According to r2SCAN meta-GGA, Sr2MnPt3Ge4 (space group P-4m2) has a mean Bader charge (Sr) of 1.42 e, a mean Bader charge (Mn) of 0.62 e, a mean Bader charge (Pt) of -1.18 e and a mean Bader charge (Ge) of 0.03 e.